First-principles data

- triclinic MgGa2Se3Te (P1): PET-OMat-S (machine-learned potential) E_f -0.70 eV per atom
- orthorhombic intermetallic Y2Pt2Cu (Immm): PET-OMat-S (machine-learned potential) (remark: without LO-TO splitting) top zone-centre optical mode 206 cm⁻¹
- monoclinic Si6GeCSn4 (C2), -1.2% (001) biaxial strain: HSE strain-induced change in total energy 3.091 meV per atom, mean in-plane normal stress in the tension-positive convention -1.810 GPa
- orthorhombic intermetallic MgSc2Pt2 (Immm): HSE (remark: doubtful: it includes the strain energy of another functional's geometry) E_f -1.13 eV per atom